Simulation summary

| crystal | space group | case | theory | remark | result |
|---|---|---|---|---|---|
| alpha-copper indium diselenide | - | (110) face, 4.1-Å-thick slab | PET-MAD-S 1.6 (machine-learned potential) | - | surface energy 0.4 J m⁻² |
| zinc chromite | I41/amd, No. 141 | - | PBE | - | calculated largest spacing between adjacent energy levels near the Fermi level 1.558 eV; calculated E_gap (HOMO-LUMO) 1.558 eV |
| titanium diantimonide | I4/mcm, No. 140 | (101) face, 10.8-Å-thick slab | r²SCAN | doubtful: it includes the strain energy of another functional's geometry | surface energy 0.9 J m⁻² |
| PtAsBr | P3m1, No. 156 | 2D form, thickness of 4 layers | PBE+D3(BJ) | doubtful | VBM depth below vacuum 4.1 eV |
| cuprostibite (dicopper antimonide) | - | (001) face, 18.5-Å-thick slab | PBE | - | density of states within about 0.2 eV of the Fermi energy 0.339 states/eV per atom |
| GaAlN2 | P3m1, No. 156 | - | HSE06@PBE | - | calculated minimum direct band gap 4.114 eV |
| Na2LiN3O6 | Cm | neutral Na vacancy, 24-atom cell | PBEsol | - | average displacement of first-nearest-neighbor atoms away from the defect site 0.175 angstrom; largest host-atom relaxation distance 0.901 angstrom |
| MgCu2-type LuAl2 | - | Sr replacing Lu, 1 in every 8 substituted | r²SCAN | - | density of states within about 0.4 eV of the Fermi energy 0.446 states/eV per atom |
| Sr3VRuO7 | I4mm, No. 107 | neutral H in an interstitial position, 24 atoms per supercell | PBE | - | largest host-atom relaxation distance 0.299 angstrom |
| Sn3ZnO4 | Pmm2, No. 25 | - | r2SCAN+D3(BJ) | - | length of lattice vector a 3.781 angstrom; b-axis length 7.614 angstrom; cell parameter along the c axis 4.731 angstrom; ρ 5.919 g/cc; average nearest-neighbor distance ⟨dNN⟩ 2.096 angstrom; mean layer spacing 4.731 angstrom |
| Ir2AgCu2Al5 | Cm, No. 8 | neutral Al vacancy (next to 2 Ag, 2 Al, 3 Cu and 3 Ir), 30 atoms per supercell | r²SCAN | - | density of states within about 0.4 eV of the Fermi energy 0.364 states/eV per atom |
| W2MoGeSi5 | Fmm2, No. 42 | neutral Ge-on-W antisite, 27 atoms per supercell | LDA | - | average displacement of first-nearest-neighbor atoms away from the defect site 0.058 angstrom; largest host-atom relaxation distance 0.143 angstrom |
| MgCd2Zn3O6 | Pmmm | - | PBEsol | - | average volume per atom 11 Å³ per atom |
| WGeSi | I4mm, No. 107 | (100) face, 6.5-Å-thick slab | SevenNet-l3i5 (machine-learned potential) | - | surface energy 2.1 J m⁻² |
| LiAg2 | P2/m | (001) surface, 20.2 Å film | r²SCAN | - | density of states within about 0.2 eV of the Fermi energy 0.286 states/eV per atom |
| monoclinic gallium telluride | - | 2D form, 1-layer | PBE+D3(BJ) | - | E_vac − E_CBM 3.5 eV |
| CsLuAsBr | P-6m2, No. 187 | neutral Br vacancy, 32 atoms per supercell | AM05 | doubtful | net magnetic moment of the simulation cell (spin only) 0.778 Bohr magnetons; largest on-site spin moment 0.033 Bohr magnetons |
| PdTa2S4Se2 | Cm, No. 8 | 2D form, thickness of 2 layers | PBEsol | doubtful | E_vac − EF 5.4 eV |
| TiSiN2O | Cc, No. 9 | (010) face, 8.7-Å-thick slab | MACE-MPA-0 (machine-learned potential) | - | surface energy 1.3 J m⁻² |
| monoclinic AlGaO3 | C2/m | (100) surface, 11.8 Å film | PBE | - | VBM depth below vacuum 7.1 eV |
| Mg6ZnO7 | C2/m, No. 12 | neutral Zn-on-Mg antisite (site 2 of 3), 42-atom simulation cell, with respect to the elemental phases | PET-OMat-S (machine-learned potential) | - | formation energy 2.8 eV |
| SnZnSe2 | R3m, No. 160 | - | GLLB-SC | doubtful | electron effective mass m* 0.37 m_0 |
| Hf3Zr2TiC3N3 | P31m | - | rVV10 | doubtful: it includes the strain energy of another functional's geometry | formation energy -1.2 eV atom⁻¹ |
| wurtzite silicon carbide | - | (11-20) face, 4.6 Å thick hydrogen-passivated film | PBEsol | doubtful: it includes the strain energy of another functional's geometry | surface formation energy with respect to the bulk and H2 molecules -0.004 J m⁻² |
| TaNb2Ru9 | P-3m1, No. 164 | - | PET-OMat-S (machine-learned potential) | - | formation energy -0.1 eV atom⁻¹ |
| Ti2GeO6 | C222 | - | HSE06 | - | calculated VBM–CBM gap 5.3 eV |
| TaMoN2 | P-6m2, No. 187 | Nb replacing Ta, 1 in every 9 substituted | PBE | doubtful: it includes the strain energy of another functional's geometry | substitution energy E_sub -0.1 eV |
| HgZnTe2 | R3m, No. 160 | biaxially strained by +2.4% in the (0001) plane ({111} in cubic notation) | PBEsol | - | length of lattice vector a 4.554 angstrom; cell parameter along the c axis 21.47 angstrom |
| AlGa3SbAs3 | R3m | - | PET-OMat-S (machine-learned potential) | - | formation energy -0.3 eV atom⁻¹ |
| Si2CGe | P3m1, No. 156 | - | WC | - | density of states within about 0.4 eV of the Fermi energy 0.154 states/eV per atom |
| Ta2NbN3 | P-6, No. 174 | neutral Nb vacancy, 36-atom simulation cell, with respect to the elemental phases | r²SCAN | doubtful: it includes the strain energy of another functional's geometry | formation energy 4.2 eV |
| BaFe2P2 | I4/mmm, No. 139 | (101) face, 7.2-Å-thick slab | PBEsol | doubtful | E_vac − EF 4.2 eV |